| Crystal | Space group | System | Functional | Theoretical bandgap energy [eV] |
|---|---|---|---|---|
| Al3SbAs2 | Cmcm, #63 | - | HSE | 0.0 |
| 2H delafossite CuAlO2 | - | (10-10) surface, 9.9 Å slab | HSE | 2.9 |